DFT results

Within LAK on r²SCAN geometries, an H atom (neighbours Zn at 1.81 Å (which has 4 O), Zn at 2.13 Å (4 O); nearest O at 2.35 and 2.39 Å) with the most spin in its sphere at interstitial H (charge 0; as H on metal; nearest metals Zn at 1.8 Å, Zn at 2.1 Å, In at 2.6 Å, Zn at 2.8 Å and In at 3.1 Å) in a-InGaZnO4 (cooling rate 3 K/ps) (remark: a learned potential made the glass; the structure isn't a minimum in HSE06; this form is never the stable one in HSE06) is found to have a Ns↑ − Ns↓ in the atom's PAW sphere of 0.275 electrons.